Simulation summary

triclinic NaPr(SeO4)2 (No. 2), chlorine dopant on an oxygen site (ClO), site 2i at 0.27 0.8 0.98, in equilibrium with the phases into which the crystal would decompose
functional: r2SCAN with HSE06 band edges
remark: further charges may be stable
formation energy with Fermi level at valence band top (charge +1): -0.10 eV
formation energy with Fermi level at valence band top (charge 0): 2.37 eV
formation energy with Fermi level at valence band top (charge -1): 5.33 eV